Calculated properties

Crystal	Case	Theory	WBI(Ti–N_ring)	WBI(Ti–O_carboxyl)	Ti–oxo Wiberg bond index	Minimum titanium–hydroxide Wiberg bond index	Highest Wiberg bond index (WBI) between Ti and a hydroxide ligand
aqueous species TiO(C₆H₄NO₂)(OH)₃²⁻	distorted octahedral, singlet, ligand bound by 1 carboxyl O and 1 ring N; ligand, in any protonation state: picolinate	ωB97M-V/SMD//B3LYP-D4 with no outer waters	0.24	0.15	1.72	0.64	0.65